{"compound": "α-cristobalite SiO2(101) surface with 4.9 single silanol groups per nm²", "system": "band of the rock of CH3 bonded to Si (the highest in wavenumber of 3 such; 3 modes per cell) at the reacting site before the step O-SiMe3* + SiH2(NEt2)2 → O-SiH2(NEt2)* + SiMe3(NEt2) (earlier: SiMe3(NMe2) binds at O-H and loses NMe2 as HNMe2), 1.6 nm² surface cell", "method": "DFT (PBEsol)", "remark": "not checked against measurements", "infrared intensity (per cell, field normal to the surface) [km/mol]": 50}
{"compound": "β-Si3N4(0001) with surface densities of 6.0 nm⁻² for NH2 and 6.0 nm⁻² for NH", "system": "band of the N-H stretch of weakly hydrogen-bonded NH bonded to Hf and Si (one mode per cell) at the reacting site before the step N-Hf(NH2)(NEtMe)2* + NH3 → N-Hf(NH2)2(NEtMe)* + HNEtMe (earlier: Hf(NEtMe)4 binds at N-H and loses NEtMe as HNEtMe, then NH3 replaces the grafted group's NEtMe with NH2, releasing HNEtMe), 1.5 nm² surface cell", "method": "rev-vdW-DF2", "remark": "not checked against measurements", "infrared intensity (per cell, field normal to the surface) [km/mol]": 3.3}
{"compound": "H-terminated Si(100)-(2×1) (one H per dimer atom)", "system": "band of the rock of CH3 bonded to O (mixed with the O-C stretch of CH3 bonded to O; 7 modes per cell) at the reacting site after the step Si-H* + Hf(OMe)4 → Si-Hf(OMe)3* + MeOH, 1.2 nm² surface cell", "method": "DFT (PBEsol)", "remark": "not checked against measurements; the product may have lower forms", "infrared intensity (per cell, field normal to the surface) [km/mol]": 2.8}
{"compound": "amorphous InGaZnO4 with a surface OH density of 6.9 nm⁻²", "system": "band of the Hf-O stretch of OH bonded to Hf and In (one mode per cell) at the reacting site before the step O-HfCl3* + H2O → O-HfCl2(OH)* + HCl (earlier: HfCl4 binds at O-H and loses Cl as HCl), 1.2 nm² surface cell", "method": "rev-vdW-DF2", "remark": "not checked against measurements; one small patch, and a learned potential made the glass; other bonds also changed, which the equation doesn't show", "infrared intensity (per cell, field normal to the surface) [km/mol]": 1.4}
{"compound": "uncovered (0001) face of ruthenium", "system": "band of the antisymmetric C-H stretch of CH3 bonded to N (the 3rd highest in wavenumber of 3 such; one mode per cell) at the reacting site after the step Ta(NMe2)5 → Ta(NMe2)4* + NMe2*, 1.0 nm² surface cell", "method": "DFT (PBEsol)", "remark": "not checked against measurements; another conformer than in r2SCAN+rVV10; the product may have lower forms", "infrared intensity (per cell, field normal to the surface) [km/mol]": 2.7}